Computed values

- gaseous CdBr, name: cadmium monobromide: ωB97M-V//ωB97X-D3(BJ) change in the cation's energy on relaxing from the neutral's geometry -0.08 eV, change in the anion's energy on relaxing from the neutral's geometry -0.26 eV
- gaseous P(OEt)2, name: diethoxophosphorus: ωB97M-V//ωB97X-D3(BJ) change in the cation's energy on relaxing from the neutral's geometry -1.14 eV, change in the anion's energy on relaxing from the neutral's geometry -0.31 eV
- gaseous AsN, name: arsenic mononitride: ωB97M-V//ωB97X-D3(BJ) change in the cation's energy on relaxing from the neutral's geometry -0.08 eV, change in the anion's energy on relaxing from the neutral's geometry -0.11 eV
- gaseous CH3CF=CH2, name: 2-fluoropropene: ωB97M-V//ωB97X-D3(BJ) change in the cation's energy on relaxing from the neutral's geometry -0.35 eV
- gaseous AlCl2(OEt), name: dichloro(ethoxo)aluminium: ωB97M-V//ωB97X-D3(BJ) change in the cation's energy on relaxing from the neutral's geometry -0.74 eV
- gaseous AsHPh, name: hydrido(phenyl)arsenic: ωB97M-V//ωB97X-D3(BJ) change in the cation's energy on relaxing from the neutral's geometry -0.12 eV, change in the anion's energy on relaxing from the neutral's geometry -0.02 eV
- gaseous NbF, name: niobium monofluoride: ωB97M-V//ωB97X-D3(BJ) change in the cation's energy on relaxing from the neutral's geometry -0.05 eV
- gaseous MoCl, name: molybdenum monochloride: ωB97M-V//ωB97X-D3(BJ) change in the cation's energy on relaxing from the neutral's geometry -0.05 eV
- gaseous ICN, name: cyanogen iodide: ωB97M-V//ωB97X-D3(BJ) change in the cation's energy on relaxing from the neutral's geometry -0.03 eV, change in the anion's energy on relaxing from the neutral's geometry -1.53 eV
- gaseous Ru(CO), name: carbonylruthenium: ωB97M-V//ωB97X-D3(BJ) change in the cation's energy on relaxing from the neutral's geometry -0.27 eV
- gaseous InMe3(thf), name: trimethyl(tetrahydrofuran)indium: ωB97M-V//ωB97X-D3(BJ) change in the cation's energy on relaxing from the neutral's geometry -1.17 eV
- gaseous CMe, name: methylcarbon: ωB97M-V//ωB97X-D3(BJ) change in the cation's energy on relaxing from the neutral's geometry -0.21 eV, change in the anion's energy on relaxing from the neutral's geometry -0.30 eV